First-principles data

According to DFT (r2SCAN), an O atom (of a hydroxyl; neighbours Ga at 1.85 Å (which has 4 O), Ga at 1.87 Å (5 O); H at 1.062 Å; 1.06 Å from the defect) at interstitial H (charge -1; as a hydroxyl; nearest metals Ga at 2.3 Å, Ga at 2.5 Å, Ga at 2.5 Å, Ga at 2.9 Å and In at 3.3 Å) in amorphous 1:4:1 indium-gallium-zinc oxide (remark: such values missed their lab check; a learned potential made the glass; metals trap two of the electrons, and in HSE06 such forms are almost never as stable as charge +1; includes a lasting rearrangement of the glass) has a ¹⁷O NMR quadrupolar coupling parameter C_Q of 5.19 MHz and an asymmetry ηQ of the quadrupole coupling tensor of 0.13. According to HSE06 on r²SCAN geometries, a Ga atom (bonded to 4 O; 3.83 Å from the defect) at interstitial H (charge +1; as a hydroxyl; nearest metals Zn at 2.4 Å, Zn at 2.5 Å, Zn at 2.6 Å, Zn at 2.8 Å and Zn at 2.8 Å) in a-Ga-Zn-O (cation ratio Ga:Zn = 1:5) (remark: such values missed their lab check; a learned potential made the glass; the sign means little, as η is near 1) has a ⁷¹Ga QCC (C_Q) of -18.0 MHz. According to RPBE on r²SCAN geometries, a sodium-for-niobium substitution in cubic NbC in Fm-3m (remark: not checked against measurements; the ideal crystal is unstable in this method) has a solution energy of Na relative to bulk Na and bulk Nb of 3.78 eV. According to r²SCAN+rVV10, the reaction O-H* + O-GeMe3* → (O)2GeMe2* + CH4 (later ligand exchange; following O-H* + GeMe4 → O-GeMe3* + CH4; the grafted Ge is bonded to one O of the surface) on a-SiO2 (4.1 OH/nm²) (slab area 1.45 nm² per cell) (remark: one patch of a glass that a learned potential made) has a vacuum-referenced highest occupied level of the reacted slab once any volatile product has desorbed of -7.56 eV, a vacuum-aligned lowest empty level of the slab after reaction and purge of any gaseous product of -1.52 eV and an outward dipole of the supercell after the reaction and removal of any gaseous by-product, minus that of the pre-reaction surface of 0.01 e Å. At the r²SCAN+rVV10 level, the reaction GaCH3(g) + H* → GaH(CH3)* (insertion in a surface bond) at a surface Ge atom on H-covered Ge(111) (1.25 nm² cell) shows a ΔE_ZPE of the intrinsic activation barrier (adsorbed state → TS) of -0.03 eV, a ZPE contribution to the saddle-point energy relative to the separated reactants of 0.00 eV, a change in the pre-reaction adsorption energy on including ZPE of 0.03 eV and a ΔE_ZPE of the product state, referenced to the separated reactants of 0.07 eV. At the rev-vdW-DF2 with HSE06 band edges level, a zirconium-for-lead substitution in rock-salt PbS (each chemical potential set to the energy per atom of the pure element) (remark: not checked against measurements) shows a formation energy with the Fermi level at midgap of -2.75 eV and a ground-state defect charge for EF − EV = Eg/2 of 2 e. According to HSE06 ΔSCF on r²SCAN+rVV10 geometries, a C atom (in C12H33N4Zr; bonded to 3 H and C; C-C 1.51 Å) of reacted Zr(NEtMe)4 (turned into C12H33N4Zr (with H from the slab, on O)) on β-Si3N4(0001) surface with 6.0 OH and 6.0 NH groups per nm² (adsorbate coverage of 0.67 per nm²) (remark: its lab check passed, but had no case like this; the surface is metastable, as it has a lower form; other products may be lower) has a BE(C 1s) relative to E_vac of the surface prior to adsorption (single-line experimental calibration) of 290.67 eV. At the DFT-PBEsol level, Cu substituting for Si at the (211) twin boundary in C11b WSi2 (one segregated atom for every 0.85 nm² of boundary) (remark: not checked against measurements) shows an E_seg,min (from a substitutional site in bulk WSi2, negative if bound) of -0.30 eV. According to DFT (r2SCAN), an ordered substitutional alloy with O occupying 1/8 of the N sites in AlN in P6_3mc (wurtzite structure, neutral Al8N7O supercell, space group Cm, sheared on (10-10) along [-12-10], all other stress components relaxed) (remark: the cell distorts with no load, and only one orientation of that was followed) has a length of the most stretched Al–N bond at 17.5% shear strain of 1.998 Å, a length of the most stretched Al–N bond at 21% shear strain of 2.010 Å, a length of the most stretched Al–N bond at 22.6% shear strain of 2.011 Å and a length of the most stretched Al–N bond at 24.5% shear strain of 2.009 Å. According to harmonic transition-state theory on RPBE//rev-vdW-DF2, cleavage of SiH3Cl* into SiH2Cl* + H* on a CoSi2(111) slab terminated by Si and pre-covered by 1.8 PF3 per nm² (cell cross-section 1.12 nm^2) (remark: the saddle is mainly another motion than the bond's breaking; DFT didn't follow the whole path) has a log10 of the reverse reaction rate per site in s⁻¹ at unit coverages and 300 °C of 2.8. According to LAK on r²SCAN geometries, an O atom (bonded to 2 Ga; to 3 Ga without the defect; 1.86 Å from the defect) at interstitial H (charge -1; as a hydroxyl; nearest metals Ga at 2.5 Å, Ga at 2.5 Å, Ga at 2.8 Å, Ga at 2.9 Å and Ga at 3.1 Å) in a-Ga2O3 (remark: such values missed their lab check; a learned potential made the glass; metals trap two of the electrons; the sign means little, as η is near 1) has a ¹⁷O NMR quadrupolar coupling parameter C_Q of 4.32 MHz. According to DFT (r2SCAN), a germanium-for-silicon substitution neighboring interstitial hydrogen in 4H-SiC (at the k site of Si, total magnetic moment 1 μ_B for q = 0 and 0 μ_B for q = -1) (remark: one charge is never the lowest (negative U); the pair isn't bound at some charges; from an extrapolated curve; such barriers missed their lab check, and real ones can be far lower) has a classical hole capture barrier at charge -1 from the configuration coordinate diagram of 0.05 eV. According to DFT (r2SCAN), tetragonal TaAl3 in I4/mmm (D0₂₂ structure, equibiaxial tension in (001), normal direction relaxed) has a strain along the plane normal under 0.8% biaxial strain of -0.3 %, a strain along the plane normal under 2% biaxial strain of -0.8 %, a strain along the plane normal under 4% biaxial strain of -1.7 %, a strain along the plane normal under 6% biaxial strain of -2.6 %, a strain along the plane normal under 8% biaxial strain of -3.5 % and a strain along the plane normal under 10% biaxial strain of -4.6 %. According to DFT (r2SCAN), tetragonal (P42/nmc) ZrO2:Nd with Nd at a cation-site fraction of 6.25% and compensating V_O at an O-site fraction of 1.56% (epitaxially strained to the (111) plane of the polar phase at -2% biaxial strain, in its own lowest-energy orientation, single Zr30Nd2O63 SQS) (remark: the same calculation in r2SCAN+rVV10 missed its lab check; the tetragonal cell is distorted, and is tetragonal only on average) has an average clamped static dielectric constant of 46.2, a clamped static out-of-plane κ for a fourfold axis about 55° to the film normal of 66.1, a lowest principal clamped static permittivity ε^S of 23.0, an intermediate principal value of the clamped static dielectric tensor of 33.0 and a largest principal static relative permittivity ε^S of 82.7. According to r²SCAN+rVV10//rev-vdW-DF2, AlF(N(CH3)2)2 adsorbed on the Al-terminated (110) surface of D0₂₃ ZrAl3 (remark: the same calculation in rev-vdW-DF2 missed its lab check) has an adsorption energy, with more negative values meaning stronger binding of -3.34 eV and a formation energy relative to Al(s), CH4(g), NH3(g), HF(g) and H2(g) of -0.90 eV. According to ωB97M-V//r²SCAN+rVV10, the reaction HfI3* + F* → Hf vacancy + HfFI3(g) at a top Hf atom (originally bonded to 6 F) on amorphous HfOF2 (1.39 nm² cell) (remark: not checked against measurements; a state may be metastable; one site of one small amorphous model) has a desorption energy of the volatile etch product of 2.69 eV.